Crystal & Space group & System & Functional & Remark & Added thermal resistivity at 300 K [m K/kW] \\
\hline
beta-Si3N4 & P63/m & interstitial Fe, charge +1, 3 unpaired electrons, no free-carrier scattering, 1e20 defects/cm³, averaged over directions & PBEsol (partly with r2SCAN force constants) + T-matrix and Boltzmann transport & the same calculation in r2SCAN missed its lab check on dopants that give free carriers; the defect's scattering is probably a little low; leaves out scattering by the defect's spin or reorientation; this method makes the pure crystal's conductivity far too high & 2.6 \\